{"formula": "Ba2LaAcO4I2", "sg": "Amm2", "xc": "PBEsol", "transverse wave speed c_T in a polycrystalline solid [km/s]": 1.741, "Debye temperature derived from elastic moduli [K]": 196.0}
{"formula": "HfPd2Ag", "sg": "P4/mmm", "xc": "optB88-vdW", "DOS within ~0.4 eV of E_F [states/eV per atom]": 0.359}
{"formula": "HfPt2S6", "sg": "R-3", "case": "2D form, 3 layers", "xc": "rVV10", "cleavage energy [J/m2]": 0.42}
{"formula": "Te2Se", "sg": "P6_3mc", "case": "2D form, 2 layers", "xc": "TASK", "remark": "doubtful", "conduction band minimum below the vacuum level [eV]": 5.04}
{"formula": "RbK2P", "sg": "Fm-3m", "case": "(110) facet, 11.2 Å film", "xc": "LDA", "conduction band minimum below the vacuum level [eV]": 2.46}
{"formula": "In4AlAs3Sb2", "sg": "R3m", "case": "(11-20) facet, 4.4 Å film", "xc": "optPBE-vdW", "conduction band minimum below the vacuum level [eV]": 3.84}
{"formula": "K2AgAuS2", "sg": "C2/m", "xc": "r2SCAN", "hole conductivity effective mass (directional harmonic mean) [m0]": 0.983}
{"formula": "RhIn5", "sg": "Pmma", "case": "lead atom occupying an indium lattice site (site 2 of 4), 1 in 20", "xc": "PBEsol", "DOS within ~0.4 eV of E_F [states/eV per atom]": 0.359}
{"formula": "NbVMo2", "sg": "Fm-3m", "case": "neutral niobium-site vacancy, 32-atom cell, from the pure elements", "xc": "MACE-MPA-0 (machine-learned potential)", "formation energy E_f [eV]": 3.83}
{"formula": "CaPtCuGa2", "sg": "I-4m2", "xc": "PET-OMAD-S (machine-learned potential)", "c44 [GPa]": 23.28, "ν (Hill average)": 0.394, "longitudinal wave velocity of the polycrystalline aggregate [km/s]": 3.611, "transverse wave speed c_T in a polycrystalline solid [km/s]": 1.511, "Debye temperature derived from elastic moduli [K]": 194.8}
{"formula": "TaCo2B4", "sg": "Immm", "case": "(001) facet, 12.4 Å film", "xc": "r2SCAN", "mean NN distance [angstrom]": 1.931, "height difference between the highest and lowest nuclei in the film [angstrom]": 10.64, "shortest interatomic contact [angstrom]": 1.783}
{"formula": "Cu3Au-type PtCu3", "case": "cobalt atom occupying a platinum lattice site, 1 in 8", "xc": "r2SCAN", "DOS within ~0.4 eV of E_F [states/eV per atom]": 0.427, "electron spin polarization in an energy window around E_F [%]": -9.54, "maximum local spin moment [μ_B]": 1.936}